PdSe6I2 [P-1], sheet, 4 layers by LDA → electron affinity 4.9 eV
Pb2CdO2I2, isolated sheet by MS-PBEl → electron affinity 2.9 eV
Mg2Cd2ZnS5 [Imm2, no. 44], (100) surface, 8.0 Å slab by HSE12s+SOC → electron affinity 3.5 eV
TiCl3 [C2/c, no. 15], isolated sheet, 1-layer-thick film by r2SCAN → electron affinity 5.1 eV
Rb3Cd2Cl7 [I4/mmm, no. 139], (100) surface, 7.8 Å slab by r2SCAN → electron affinity 3.1 eV
SbSeCl, I substituting for Cl in a sheet, 1 in 12 by rVV10 (remark: doubtful) → electron affinity 4.7 eV
GaAl4PAs4 [Cm], (010) surface, 4.0 Å film by HSE06 → electron affinity 3.4 eV
ordered Rb0.5K2.5As [P3m1, no. 156], (11-20) surface, 5.8 Å slab by HSE06 → electron affinity 1.7 eV
Mg2ZnS2Se [Cmc21, no. 36], (100) surface, 11.9 Å slab by HSE06 → electron affinity 2.8 eV
Mg2MnCl6, isolated sheet by TASK → electron affinity 2.7 eV
Cu2ZnO3 [Pmmn, no. 59], (100) surface, 7.8 Å slab by r2SCAN → electron affinity 4.6 eV
Cu2SnS3 [Cmc21], (100) surface, 5.7 Å film by HSE06 → electron affinity 4.2 eV
Cd3Zn2S3Te2 [I-4m2], (100) surface, 6.3 Å film by N12 → electron affinity 3.8 eV
ordered Rb0.4Na0.6Br [C2/m, no. 12], (010) surface, 8.9 Å slab by HSE12s → electron affinity 1.8 eV
MgCd2Hg2Te5 [R3m, no. 160], (11-20) surface, 4.6 Å slab by HSE06 → electron affinity 3.3 eV
MgZn3SSe3 [P3m1, no. 156], (11-20) surface, 4.0 Å slab by PBEsol → electron affinity 3.3 eV
VCdI4 [C2/m, no. 12], isolated sheet, 1-layer-thick film by LDA → electron affinity 4.4 eV
Si-III, (110) surface, H-capped slab of thickness 9.3 Å by r2SCAN → electron affinity 4.0 eV
RbCrVCl6, (11-20) thin film, with a thickness of about 9 Å by HSE06 → electron affinity 5.2 eV
AlBN2 [Pc, no. 7], (010) surface, 16.9 Å slab by r2SCAN → electron affinity 1.8 eV
ordered Rb0.5Li0.5Br [Immm, no. 71], (001) surface, 7.7 Å slab by optB88-vdW → electron affinity 2.7 eV
KHgTlTe [F-43m, no. 216], (110) surface, 8.5 Å slab by r2SCAN (remark: doubtful: the cells may differ in a second way, such as a distortion that only some of them made, so their differences needn't come from the stated change) → electron affinity 2.8 eV
CaInO2Cl [C2/m, no. 12], (100) surface, 5.4 Å slab by LDA → electron affinity 5.7 eV
Zn3S2Se [Cmc21, no. 36], (110) surface, 11.3 Å slab by HSE12s → electron affinity 3.3 eV
In2SSe2, Te substituting for Se (site 1 of 2) in a sheet, 1 in 8 by PBEsol → electron affinity 4.5 eV
CsCdInP2 [C2/m, no. 12], (100) surface, 6.8 Å slab by r2SCAN → electron affinity 2.4 eV
BeZn2S3 [Imm2, no. 44], (010) surface, 5.5 Å slab by LDA → electron affinity 3.6 eV
RbMgMnCl6 [C2, no. 5], (100) surface, 13.0 Å slab by HSE06 → electron affinity 6.1 eV
Cs2HgClBr3 [Immm], (100) surface, 8.2 Å film by LDA → electron affinity 4.0 eV
ordered Mg0.5Hg0.5Se [Cm, no. 8], (010) surface, 10.7 Å slab by HSE06 → electron affinity 4.2 eV
MgGeF4 [P1, no. 1], isolated sheet, number of layers: 2 by LDA → electron affinity 2.4 eV
CsMgI3 [P63/mmc, no. 194], (10-10) surface, 7.0 Å slab by r2SCAN → electron affinity 1.4 eV